Crystal, System, Functional, Remark, Result
"amorphous MoO3 slab with a surface OH density of 4.1 per nm², modeling the native oxide on molybdenum", "reaction C4H12NSi* + H2O → C4H13NOSi + H* at a full inhibitor layer of bis(dimethylamino)dimethylsilane (bound by SiMe2(NMe2)2 + H* → SiC4H12N* + C2H7N; 2.0 per nm²), surface cell area 1.46 nm², p = 10 Pa", transition-state theory on HSE06-D3(BJ)//r2SCAN+rVV10, "r2SCAN+rVV10 missed its lab check on layers' densities and losses; from a constrained structure, not a true saddle; one patch of a glass that a learned potential made; with estimated vibrations", "log10 of the site-normalized net reaction rate in s⁻¹ at 150 °C, with competing channels neglected -4.9; log10 of the site-normalized net reaction rate in s⁻¹ at 250 °C, with competing channels neglected -2.7; log10 of the site-normalized net reaction rate in s⁻¹ at 350 °C, with competing channels neglected -1.2; log10 of the site-normalized net reaction rate in s⁻¹ at 450 °C, with competing channels neglected -0.1"
"dried non-crystalline SiO2 featuring exposed, strained Si sites and free OH groups at an areal density of 1.4 nm⁻²", "reaction [C4H9S]* + Ru(tmm)(CO)3 → [C4H9S]Ru(tmm)(CO)2* + CO (Ru(tmm)(CO)3 = tricarbonyl(trimethylenemethane)ruthenium) at a full inhibitor layer of butanethiol (bound by BuSH → C4H9S* + H*; 0.7 per nm²), slab cell with a surface area of 1.45 nm²", HSE06-D3(BJ)//r2SCAN+rVV10, not checked against measurements; an unconfirmed saddle; one patch of a glass that a learned potential made; the slab has a lower form, transition-state energy referenced to the reactants at infinite separation 1.11 eV